Calculated properties

When SrLaN3 (Cmcm) is calculated with r²SCAN, the formation energy is -0.90 eV per atom.
When Na3VSe4 (P21/c) is calculated with r2SCAN+rVV10, the formation energy is -1.08 eV per atom.
When Ba2ZnO2F2 (Cmce) is calculated with r²SCAN, the formation energy is -3.02 eV per atom.
When LiNiIn2 (Fm-3m) is calculated with r2SCAN+rVV10, the formation energy is -0.27 eV per atom.